First-principles data

When WNb2VC4 (space group Pmm2) is calculated with LAK, the theoretical band gap is 0.0 eV.

We ran PBEsol on MgRuTe (space group F-43m) and found that its ΔHf is -0.1 eV/atom.

When Y3Sc2InN6 (space group P3m1) is calculated with HSE06, the theoretical band gap is 1.4 eV.

When LaCuSi (space group P-6m2) (in the LaZnSi lattice) is calculated with r²SCAN (remark: doubtful: the cells may be in different spin or electronic states, so their differences needn't come from the stated change), the basal-plane resistivity scaling figure of merit (ρ0λ) is 21.26 10⁻¹⁶ Ω m² and the (ρλ)_c is 32.04 10⁻¹⁶ Ω m².